Simulation summary

According to HSE06 ΔSCF on r2SCAN+rVV10 geometries, a surface Zn atom (bonded to 4 O; 1.3 Å below the adsorbate-free surface's top heavy atom; Zn-O 1.95 to 2.11 Å; one of 2 alike) beside the adsorbed product of the step O-H* + O-GaMe2* → (O)2GaMe* + CH4 (earlier: GaMe3 binds at O-H and loses Me as CH4) on hydroxylated wurtzite ZnO(0001), with 5.6 bridging OH per nm² (coverage 0.92 per nm²) (remark: its lab check passed, but had no case like this; the slab has an unscreened polarization field; the slab's own field lowers the top's lines by roughly 0.2 eV against the substrate's; its calibration, in a metal, may not carry over; the product may have lower forms) has a Zn 2p3/2 BE (vs. E_vac of the adsorbate-free surface, one-point calibration to experiment) of 1024.73 eV.